Calculated properties

bare Cu(111), reaction HBpin → B(pin)* + H* (HBpin = pinacolborane), 0.88 nm² cell | RPBE//r²SCAN+rVV10 (remark: r2SCAN+rVV10 missed its lab check on barriers) | surface reaction barrier starting from the adsorbed state: 0.64 eV | ΔE‡ relative to the separated reactants: 1.26 eV
lone Al atom on free-standing graphene with a divacancy edge-decorated by one H per rim atom (4 rim atoms), at the site where it adsorbs | r²SCAN+rVV10 (remark: this method missed its lab check) | atom–sheet distance, measured from the sheet's mid-plane: 1.94 Å
wurtzite Al0.75Sc0.25N with B on 8.33% of the cation sites, stress-free, one quasi-random Al32Sc12B4N48 cell | r²SCAN+rVV10 | mean BEC of N perpendicular to c: -2.69 e | mean BEC of N along c: -2.87 e
Ru(dmbd)(CO)3 adsorbed on Ru(10-15), dmbd: 2,3-dimethylbutadiene | rev-vdW-DF2 | d_min(Ru_ads-Ru_surf): 2.65 Å | shortest adsorbate-to-substrate C–Ru bond distance: 2.04 Å | shortest adsorbate-to-substrate O–Ru bond distance: 2.14 Å | r_max(Ru–C), adsorbate-internal bonds: 2.27 Å | longest C-C bond length in the adsorbate: 1.50 Å | r_max(C–O), adsorbate-internal bonds: 1.32 Å
a-Al2O3 with OH coverage of 7.2 nm⁻², surface O atom (bonded to 3 Al; accepting an H bond from O; 2.9 Å below the adsorbate-free surface's top heavy atom) beside intact adsorbed SiH3Cl, θ = 0.90 nm⁻² | r²SCAN+rVV10 (remark: one small patch, and a learned potential made the glass; the surface is metastable, as it has a lower form; a bond of the surface opens) | shortest O–Al bond: 1.78 Å | length of the longest oxygen–aluminum bond: 1.93 Å | H···acceptor distance of the hydrogen bond accepted from O: 1.61 Å
polar o-HfO2 co-doped on the cation sublattice with In (3.12%) and Ta (3.12%), zero stress, single Hf30InTaO64 SQS cell, homogeneous polarization switching with polar and spacer layers interchanged | r²SCAN+rVV10 | anion switching displacement relative to the cations (mean): 0.571 Å | anion effective charge Z_eff averaged over its displacement: -1.95 e
*CH3CH(CH3)CH3 → *CH3CH(CH2)CH3 + *H on Al3Ti(110) (Al-terminated) | r²SCAN+rVV10//rev-vdW-DF2 (remark: not checked against measurements) | reaction energy relative to isolated adsorbed species, without coadsorbate interactions: 0.61 eV
low-cristobalite SiO2(101) (single-silanol coverage: 4.9 nm⁻²), band of the C-C stretch of CH bonded to two C and Hf (mixed with the skeletal bend at HfH bonded to five C, N and O; the lower in wavenumber of 2 such; one mode per cell) at the reacting site after the step O-Hf(C5H5)(NMe2)2* → O-HfH(C5H5)(NMe2)* + MeN=CH2 (earlier: HfCp(NMe2)3 binds at O-H and loses NMe2 as HNMe2), 1.6 nm² surface cell | DFT-PBEsol (remark: not checked against measurements; the product may have lower forms; rough, from few k-points) | IR band intensity per simulation cell (sum over both field directions parallel to the surface): 0.1 km/mol
[Mn(HO2)(OH)(H2O)4] (solvent: water), octahedral, sextet, ligand bound by 1 O, protonated at O; ligand, in any protonation state: peroxide | B3LYP-D4/C-PCM with no outer waters | highest ν_harm: 3836 cm^-1
Cl elimination from cyclo[C(CH2CH3)(SiCl3)CHCHCHCH]* to give cyclo[C(CH2CH3)(SiCl2)CHCHCHCH]* + Cl* on the Si-terminated (011) face of IrSi (b < a < c) | optB88-vdW//rev-vdW-DF2 (remark: the same calculation in rev-vdW-DF2 missed its lab check) | activation barrier relative to the adsorbed reactant: 2.20 eV | apparent activation energy relative to the gas-phase reactant: 0.39 eV
bond scission in SiH2F2* yielding SiH2F* + F* on hexagonal MoSi2(10-11) terminated by Si atoms | harmonic transition-state theory on optB88-vdW//rev-vdW-DF2 (remark: the same calculation in rev-vdW-DF2 missed its lab check on barriers) | log10 of the rate constant of the forward reaction in s⁻¹ at 200 °C: 2.3 | log10 of the rate constant of the forward reaction in s⁻¹ at 300 °C: 3.8 | log10 of the rate constant of the forward reaction in s⁻¹ at 400 °C: 4.9 | log10 of the reaction probability per gas-surface collision at 300 °C: -8.8
Ir(111), with a quarter layer of O in fcc hollows (2×2), after adsorbing 11.8 Cl per nm², 1.02 nm² cell | r²SCAN+rVV10 (remark: a rebuilt layer, which a real surface needn't reach; r2SCAN+rVV10's magnetism here may be an artefact) | number of back bonds broken in the simulation cell: 25
bare Mo(110) slab, reaction MoOCl4 → MoCl4* + O*, surface cell area 1.12 nm² | RPBE//r²SCAN+rVV10 (remark: r2SCAN+rVV10 missed its lab check on barriers; a higher saddle may lie on the way; a structure isn't fully relaxed; an unconfirmed saddle) | ΔE‡ relative to the separated reactants: -3.51 eV
SrIn2 (P63/mmc), r2SCAN structure | r²SCAN + SOC | ρ₀λ product along a (constant mean free path approximation): 90.0 ×10⁻¹⁶ Ω m² | ρ₀λ product along c (constant mean free path approximation): 213 ×10⁻¹⁶ Ω m² | ρ0λ from the directionally averaged conductivity in the constant-mean-free-path approximation: 111 ×10⁻¹⁶ Ω m²
wurtzite AlN, oxygen-vacancy pair (O_N–Va_N), charge +1, spin 1/2, about Cs symmetry, nucleus: N with 4 Al at 1.88 to 1.89 Å, 4.75 Å from the atom with the most spin, mean of 2 alike | r²SCAN on HSE06 geometries (remark: in a test radical the isotropic part was over 25% off the all-electron value) | isotropic ¹⁴N hfcc: 13.7 MHz | axial part b of the ¹⁴N hyperfine interaction (A∥ = a_iso + 2b): 1.59 MHz
HfZrO4 (Pc, No. 7), titanium dopant on a hafnium site, polar orthorhombic phase, Hf and Zr in alternate (001) planes, charge +1, spin 1/2, about C1 symmetry, nucleus: Ti with 7 O at 1.89 to 2.30 Å, part of the defect, 2.14 Å from the atom with the most spin | DD-PBE0 on HSE06 geometries (remark: transition-metal guests' couplings missed their lab check; a lower, rearranged state exists; the orbital term is left out, and may be large) | axial component of the ⁴⁷Ti hyperfine tensor, (A∥ − a_iso)/2: -0.24 MHz
amorphous phase of In-Ga-Zn-O with 4:1:1 cation stoichiometry, O atom (neighbours In at 2.06 Å (which has 5 O), In at 2.10 Å (5 O), In at 2.13 Å (5 O); 2.61 Å from the defect) at an O vacancy (charge 0; the missing O was bonded to 2 In and 2 Ga; nearest metals Ga at 1.5 Å, Ga at 1.7 Å, In at 2.3 Å, In at 2.4 Å and Ga at 3.4 Å) | DFT (r2SCAN) (remark: not checked against measurements; a learned potential made the glass; the structure isn't a minimum in HSE06; with the core hole its sign may differ) | initial-state O 1s core-level binding energy shift relative to the O average in the defect-free film: 0.07 eV | initial-state O 1s core-level binding energy shift relative to the same atom in the defect-free structure: 0.31 eV
a single Pt adatom on bare Si(100), with buckled dimers (p(2×2)), including any reaction with the surface | DFT-PBEsol (remark: the same calculation in r2SCAN+rVV10 missed its lab check; an atom lies within the surface; it reacts with the surface, and a lower structure may well be missing; the program warned about an electronic state) | adsorption energy relative to the isolated gas-phase atom (positive = exothermic): 6.21 eV
amorphous oxide of Ga and Zn in the atomic ratio 5:1, Ga atom (neighbours O at 1.88, 1.89, 1.90 and 2.10 Å; nearest metal Ga at 2.74 Å; 1.93 Å from the defect) with the most spin in its sphere at an O vacancy (charge +1; the missing O was bonded to 3 Ga and 1 Zn; nearest metals Ga at 1.6 Å, Ga at 1.9 Å, Zn at 2.6 Å, Ga at 2.8 Å and Ga at 3.6 Å) | LAK on r²SCAN geometries (remark: not checked against measurements; a learned potential made the glass; the isotropic part lacks core polarization; this form is never the stable one in HSE06) | ⁶⁹Ga Fermi-contact hyperfine constant: 1005 MHz | smallest-magnitude principal value of the ⁶⁹Ga hyperfine tensor: 947 MHz | principal ⁶⁹Ga HFCC (middle in magnitude): 948 MHz | gallium-69 principal hyperfine parameter A of largest magnitude: 1119 MHz
reaction Ru(tmm)* → Ru* + tmm* on Al-terminated RuAl(100), tmm: trimethylenemethane | optB88-vdW//rev-vdW-DF2 (remark: this method puts whole depositions too far uphill) | reaction energy relative to isolated adsorbed species, without coadsorbate interactions: -0.08 eV
low-density amorphous InGaZnO4 (4.75 g/cm³), Ga atom (neighbours O at 1.83, 1.85 and 1.86 Å; H at 1.69 Å; nearest metal In at 2.97 Å; 1.69 Å from the defect) at an O vacancy holding two H (charge +2; as one H on metal and a hydroxyl; the missing O was bonded to 2 In, 1 Ga and 1 Zn; nearest metals Ga at 1.9 Å, In at 2.2 Å, In at 2.6 Å, Zn at 2.6 Å and Zn at 3.5 Å) | DFT (r2SCAN) (remark: such values missed their lab check; a learned potential made the glass) | ⁷¹Ga quadrupole coupling C_Q (eQV_zz/h): 15.4 MHz | quadrupolar asymmetry: 0.21
gaseous CoCl2(NHMe2) | PBE0-D3(BJ) | electric dipole moment: 5.97 D | E_HOMO: -7.53 eV | calculated HOMO–LUMO gap: 5.02 eV | zero-point correction: 257.4 kJ/mol | standard entropy S° at 298 K: 418 J/(mol K) | strongest infrared absorption peak, harmonic wavenumber: 449 cm^-1
a single F adatom on monolayer MoS2 | DFT-PBEsol (remark: the same calculation in r2SCAN+rVV10 missed its lab check on barriers) | lowest hopping diffusion barrier: 0.558 eV
gaseous AsI, name: arsenic monoiodide | ωB97X-D3(BJ) | net Hirshfeld charge on the As atom: 0.06 e | net Hirshfeld charge on the I atom: -0.06 e | Hirshfeld spin population on the As atom: 1.74 | Hirshfeld spin population on the I atom: 0.26
gaseous Sn(allyl), name: (allyl)tin | binary-encounter-Bethe (BEB) theory on Hartree-Fock orbitals with an ωB97M-V threshold (remark: not checked against measurements) | total electron impact ionisation cross-section at 50 eV: 12.4 Å² | total electron impact ionisation cross-section at 70 eV: 12.3 Å² | total electron impact ionisation cross-section at 100 eV: 11.4 Å² | total electron impact ionisation cross-section at 200 eV: 8.54 Å² | total electron impact ionisation cross-section at 500 eV: 4.79 Å² | total electron impact ionisation cross-section at 1000 eV: 2.85 Å²
Ni ad-cluster of 2 atoms on Co(0001), minimum-energy configuration found, non-reacted with the surface | r²SCAN+rVV10 (remark: this method missed its lab check) | cluster binding energy per atom vs. separated adatoms on the surface (positive = bound): 0.19 eV | dissociation energy for loss of one atom as an isolated adatom: 0.37 eV | formation energy per metal atom (reference: bulk metal): 0.88 eV | binding energy per atom relative to free atoms (positive = bound): 3.97 eV
surface reaction CH2CN_ads → CH2_ads + CN_ads on NiSi2(111), Si termination | optB88-vdW//rev-vdW-DF2 (remark: the same calculation in rev-vdW-DF2 missed its lab check) | activation barrier relative to the adsorbed reactant: 1.66 eV
CO on the Al/Sc-terminated (111) surface of Al3Sc | RPBE//rev-vdW-DF2 (remark: the same calculation in rev-vdW-DF2 missed its lab check; some starts fell apart, so it may be short-lived) | Ead (negative = bound): -0.79 eV | ΔE_form with CH4, H2O and H2 gases as the energy reference: 1.93 eV
SiCl3I_ad → SiCl3_ad + I_ad on PtSi (011) (Si-terminated, axes b < a < c) | RPBE//rev-vdW-DF2 (remark: the reactant is unbound in this method, so this means little) | activation barrier relative to the adsorbed reactant: 0.48 eV
dissociative electron attachment to gas-phase TiCl4(CO) yielding Cl⁻ and TiCl3(CO) | r²SCAN-D4//ωB97X-D3(BJ) (remark: not checked against measurements) | thermodynamic threshold energy at 0 K: -0.03 eV
wurtzite InN (P63mc), interstitial F | hybrid DFT (HSE06) (remark: a lower state may be missing; a charge may not be stable; this method missed its lab check) | highest stable defect charge state: 1 e
gaseous MoCl5, name: molybdenum pentachloride | ωB97X-D3(BJ) | net Hirshfeld charge on the Mo atom: 0.66 e | Hirshfeld q_min(Cl): -0.19 e | max. Hirshfeld charge on one Cl atom: -0.05 e | Hirshfeld spin population on the Mo atom: 0.80 | minimum Cl atomic spin population (Hirshfeld): -0.01 | maximum Hirshfeld net spin (α − β) at any one chlorine centre: 0.07